Calculated properties

Crystal	Symmetry	Case	Functional	Remark	Result
amorphous In-Ga oxide (In:Ga = 1:2)	-	In atom (bonded to 6 O at 2.11 to 2.29 Å) (the higher in coupling of 2 such), defect-free, quenched sample 5	HSE06 on r2SCAN geometries	such values missed their lab check, which had only other elements; a learned potential made the glass	quadrupole coupling constant C_Q of ¹¹⁵In 213 MHz
HfO2(001) (monoclinic, hydroxylated, 7.6 bridging OH/nm²)	-	band of the bend of OH bonded to two Hf (the highest in wavenumber of 3 such; 4 modes per cell), 1.1 nm² cell	r2SCAN+rVV10	not checked against measurements	IR intensity per cell with the field normal to the surface 4.1 km/mol
a-InGaZnO (In:Ga:Zn = 5:1:6)	-	Zn atom (bonded to 5 O; 3.60 Å from the defect) at an O vacancy holding two H (charge 0; as two H on metals; the missing O was bonded to 1 In and 2 Zn; nearest metals Zn at 1.9 Å, In at 2.1 Å, Zn at 2.1 Å, Zn at 2.8 Å and Zn at 3.0 Å)	HSE06 on r2SCAN geometries	such values missed their lab check; a learned potential made the glass; includes a lasting rearrangement of the glass	⁶⁷Zn NMR quadrupolar coupling parameter C_Q 13.0 MHz
low-density non-crystalline InGaZnO4 (mass density 5.24 g/cm³)	-	O atom (neighbours Ga at 1.84 Å (which has 3 O), Ga at 1.85 Å (4 O), Zn at 2.13 Å (4 O); 3.4 Å from the defect) at an O vacancy holding one H (charge 0; as H on metal; the missing O was bonded to 2 Ga and 1 Zn; nearest metals Zn at 1.6 Å, Ga at 1.9 Å, Ga at 2.7 Å, Zn at 2.8 Å and Zn at 3.6 Å)	r2SCAN meta-GGA	not checked against measurements; a learned potential made the glass; this form is never the stable one in HSE06	isotropic ¹⁷O hyperfine constant a_iso -40.3 MHz; ¹⁷O hyperfine principal value (smallest in magnitude) -28.9 MHz; principal ¹⁷O hyperfine coupling constant of intermediate magnitude -29.1 MHz; largest-magnitude ¹⁷O A-tensor principal component -63.0 MHz
titanium monosilicide	Pnma	vacancies created by randomly removing Si atoms, 3.1 per 100 lattice sites, or 6% of the Si sites, begun with parallel moments, atoms at rest, averaged over directions, two spin channels in parallel	LDA + Kubo-Greenwood on PBEsol geometries	spin mixing could raise it; may be somewhat high, as the method gives the perfect crystal a resistivity too; the host has few or slow carriers, so it may be off severalfold; relaxed without spin	residual resistivity ρ0 141 uOhm cm; specific residual resistivity of the defects ρ0/c 45 μΩ cm per % of sites
alpha-Al2O3	R-3c	C on O's site next to Y on Al's site, charge +3, spin 1/2, about C1 symmetry, nucleus: Y with 9 O at 2.01 to 3.01 Å and 1 C at 2.31 Å, part of the defect, 2.31 Å from the atom with the most spin	DD-PBE0 on HSE06 geometries	the isotropic part lacks core polarization	A_iso(⁸⁹Y) -13.5 MHz; axial component b of the ⁸⁹Y hyperfine tensor (where A∥ = a + 2b) -2.70 MHz
alpha-cristobalite SiO2 (101) surface, single silanol coverage 4.9 /nm²	-	reaction O-AlMeCl* + O3 → O-AlCl(CH2-OOOH)* (oxidant's insertion; following O-H* + AlMe2Cl → O-AlMeCl* + CH4; the grafted Al is bonded to one O and one OH of the surface), 1.63 nm² cell	transition-state theory on rev-vdW-DF2//r2SCAN+rVV10	not checked against measurements; one determinant describes ozone poorly; the saddle may be that of another motion	base-10 logarithm of the per-site rate (s⁻¹, per free site) of barrier crossing from the gas at 1 Torr and 100 °C -3.8; base-10 logarithm of the per-site rate (s⁻¹, per free site) of barrier crossing from the gas at 1 Torr and 200 °C -2.6; base-10 logarithm of the per-site rate (s⁻¹, per free site) of barrier crossing from the gas at 1 Torr and 300 °C -1.7; base-10 logarithm of the per-site rate (s⁻¹, per free site) of barrier crossing from the gas at 1 Torr and 400 °C -1.1; log10 of the rate coefficient in s⁻¹ for crossing the barrier out of the adsorbed state at 100 °C 2.8; log10 of the rate coefficient in s⁻¹ for crossing the barrier out of the adsorbed state at 200 °C 4.8
bixbyite yttrium(III) oxide	-	complex of a Zr substitutional on Y and a Si substitutional on Y, in its lowest form at each charge	HSE06 hybrid DFT	the pair may not be bound; its two charges lie on unlike sites or axes; not checked against measurements	ε(+2/0) − E_VBM at ΔV/V = -1.5% (hydrostatic) 4.425 eV; ε(+2/0) − E_VBM at ΔV/V = +1.5% (hydrostatic) 4.299 eV; ε(+2/0) − E_VBM at -2% (001) biaxial strain, lowest-energy orientation 4.409 eV; ε(+2/0) − E_VBM at +2% (001) biaxial strain, lowest-energy orientation 4.219 eV; defect level E(+2/0) − Ev in the most stable orientation, uniaxially stressed along [110] to -1% strain 4.340 eV; defect level E(+2/0) − Ev in the most stable orientation, uniaxially stressed along [110] to +1% strain 4.321 eV
amorphous In-Ga oxide (In:Ga = 3:1)	-	In atom (bonded to 5 O; 3.66 Å from the defect) at an O vacancy holding two H (charge 0; as two H on metals; the missing O was bonded to 3 In and 1 Ga; nearest metals In at 2.1 Å, Ga at 2.2 Å, In at 2.3 Å, In at 2.4 Å and In at 3.3 Å)	HSE06 on r2SCAN geometries	such values missed their lab check, which had only other elements; a learned potential made the glass	quadrupole coupling constant C_Q of ¹¹⁵In 274 MHz
Ge(100)-2×1 with the dangling bond of every dimer atom saturated by one H	-	etch step (*Ge)GeH3 + *Ge-H → *Ge + *Ge + GeH4(g) (GeH4 leaving, with a neighbour's H; once the site has reacted with 2 H2), 1.28 nm² cell	rev-vdW-DF2//r2SCAN+rVV10	not checked against measurements; the atom is taken from another neighbour than the equation's	reaction energy (to the separated products, at the best site found) 0.92 eV
zinc-blende gallium(III) phosphide	-	complex of a P vacancy and a Si substitutional on Ga, charge +1, spin 1/2, about Cs symmetry, nucleus: Ga with 4 P at 2.35 to 2.39 Å, 3.91 Å from the atom with the most spin, mean of 2 alike	PBEsol on HSE06 geometries	this charge is never the stable one; the isotropic part lacks core polarization	Fermi contact term for ⁶⁹Ga 89.9 MHz; ⁶⁹Ga anisotropic hyperfine parameter b (A∥ = a + 2b) 6.73 MHz
a-InGaZnO (In:Ga:Zn = 3:2:1)	-	Ga atom (neighbours O at 1.83, 1.89, 1.95 and 2.08 Å; H at 1.79 Å; nearest metal In at 3.06 Å; 1.79 Å from the defect) at an O vacancy holding one H (charge +1; as H on metal; the missing O was bonded to 1 In, 1 Ga and 1 Zn; nearest metals Ga at 1.8 Å, In at 2.1 Å, Zn at 2.3 Å, Ga at 3.1 Å and In at 3.7 Å)	r2SCAN meta-GGA	not checked against measurements; a learned potential made the glass; without the cell's charged background, about 0.2 eV higher per unit of positive charge; with the core hole its sign may differ	Ga 1s BE shift (initial state only) vs. mean Ga BE of the defect-free film 0.60 eV; Ga 1s binding energy shift in the initial-state approximation, relative to the same atom without the defect 0.77 eV
N2H4(a) → NH2NH(a) + H(a) on Ru(0001) precovered with 1.3 2,3-dimethylbutadiene/nm²	-	1.59 nm² cell, dmbd: 2,3-dimethylbutadiene	RPBE//rev-vdW-DF2	the clean surface's cell may differ in width	coverage-induced shift of the transition-state energy from its clean-surface value, both relative to the gas phase 0.31 eV
Ir(111), with a quarter layer of O in fcc hollows (2×2)	-	N atom (in C4H12N2Si; bonded to 2 C and Si) of reacted SiH2(NMe2)2 (split into C4H12N2Si (on Ir and O), H (on O) and H (on Ir)), coverage 0.98 per nm²	r2SCAN ΔSCF on r2SCAN+rVV10 geometries	not checked against measurements; other products may be lower	core-level N 1s binding-energy shift (relative to N bonded to 2 C and Si in gaseous SiH2(NMe2)2, after adding the adsorbate-free surface's work function) -0.06 eV; initial-state part of the N 1s shift (relative to N bonded to 2 C and Si in gaseous SiH2(NMe2)2, after adding the adsorbate-free surface's work function) 1.78 eV; final-state (screening) part of the N 1s shift (relative to N bonded to 2 C and Si in gaseous SiH2(NMe2)2, after adding the adsorbate-free surface's work function) -1.84 eV
clean Cu(111) surface	-	C atom (bonded to 3 H and C; 3.5 Å above the adsorbate-free surface's top heavy atom; one of 3 alike) of intact adsorbed Si(OEt)4, coverage 0.67 per nm²	PBEsol ΔSCF on r2SCAN+rVV10 geometries	not checked against measurements	core-level C 1s binding-energy shift (relative to C bonded to 3 H and C in gaseous Si(OEt)4, after adding the adsorbate-free surface's work function) -0.49 eV
gaseous S(OH)2	-	name: dihydroxosulfur	binary-encounter-Bethe (BEB) theory on Hartree-Fock orbitals with an ωB97M-V threshold	this method missed its lab check	peak value of the total electron ionisation cross-section Q_ion 6.72 Å²
bare rutile TiO2(110)	-	ordered monolayer of the carboxylic acid C13H10O2 (R-COOH → RCOO* + H*, R = biphenyl-4-yl, H* on a surface anion), 2.61 molecules per nm², 1 per cell	optB88-vdW on rev-vdW-DF2 geometries	this kind of calculation missed its lab check; sensitive to the slab's thickness; such changes were mostly too negative	work function change upon coating (vacuum level shift, no band bending) -1.46 eV
gas-phase reaction NbF5(pyridine) + e⁻ → NbF4(pyridine)⁺ + F⁻ + e⁻	-	py: pyridine	ωB97M-V//ωB97X-D3(BJ)	not checked against measurements	minimum energy thermochemically required for the reaction at 0 K 8.85 eV
Sc substituting for one Si atom at a depth of 2.1 Å in Sc-terminated ScSi(010)	-	axes c < a < b, Sc relaxes off the site	RPBE on rescaled rev-vdW-DF2 geometries	the same calculation in rev-vdW-DF2 missed its lab check on pure metals; a host atom moved far off its site; reference state: run without spin, though it may be magnetic	segregation energy relative to the equivalent site 5.4 Å below the surface (negative if this site is favored) -0.30 eV
clean (-111) face of ZrO2 in the monoclinic phase	-	surface O atom (bonded to 3 Zr, and to S of the adsorbate; 0.2 Å below the adsorbate-free surface's top heavy atom) beside reacted SF4 (split into F3S (on O and Zr) and F (on Zr)), coverage 0.75 per nm²	r2SCAN ΔSCF on r2SCAN+rVV10 geometries	its lab check passed, but had no case like this; other products may be lower	O 1s binding energy (referenced to the vacuum level of the adsorbate-free surface, calibrated to one measured line) 538.47 eV; ΔEB(O 1s) relative to the substrate line 3.33 eV; O 1s XPS shift due to initial-state effects, measured from the substrate's own peak 2.27 eV; final-state contribution to the O 1s core-level shift relative to the substrate peak 1.06 eV
transition state of the gas-phase reaction HfCp2Cl2 + cyclo[OSiH2OSiH2] → Hf(OSiH2OSiH2(cyclo[CHCHCHCHCH]))CpCl2	-	singlet path; second reactant: a molecular model of a siloxane ring of two Si; surface modeled: silica	ωB97X-D3(BJ)	-	forming Si–C bond length 2.14 Å; Mayer bond order of the developing silicon–carbon bond 0.59
a single Sn adatom on Mo(211)	-	-	GGA-PBEsol	the same calculation in r2SCAN+rVV10 missed its lab check on metal adatoms	adatom adsorption energy, E_ads = E(slab+atom) − E(slab) − E(atom) -5.370 eV
edge-site SiH(OH)-Si bond of a Si10 cluster model of H-terminated Si(100), oxidized in water by a CH3CO3H + HF mixture	-	3 further explicit waters, etchant at 1 mol/L, its parts already together, multistep oxidation	LC-ωPBE-D3(BJ)/SMD//B3LYP-D4	this method missed its lab check; the change with temperature is unreliable	log10(k_Eyring/s⁻¹) per bond at 80 °C with 1 mol/L pre-associated etchant -1.3
a-InGaO (In:Ga = 1:5)	-	Ga atom (neighbours O at 1.78, 1.79 and 1.87 Å; nearest metal Ga at 2.73 Å; 1.78 Å from the defect) at an O vacancy with one H 3.9 Å away (charge 0; as H on metal; the missing O was bonded to 1 In and 2 Ga; the metals nearest to the vacant site are Ga at 1.8 Å, In at 1.8 Å, Ga at 2.3 Å, In at 3.3 Å and Ga at 3.5 Å)	HSE06 on r2SCAN geometries	not checked against measurements; a learned potential made the glass; this method's Ga and In couplings were 30 to 70% too small in two measured radicals; the isotropic part lacks core polarization; this form is never the stable one in HSE06	isotropic component of the ⁶⁹Ga hyperfine coupling tensor 415 MHz; principal value of A(⁶⁹Ga) with the smallest magnitude 373 MHz; gallium-69 principal hyperfine parameter A of intermediate magnitude 381 MHz; ⁶⁹Ga hyperfine coupling Azz (largest-magnitude principal value) 493 MHz